Calculated properties

rVV10 run on TaNbSe [Imma] finished: DOS within ~0.4 eV of E_F = 0.629 states/eV per atom, energy relative to the P4mm ordering with 54% unlike pairs = 1.483 meV atom⁻¹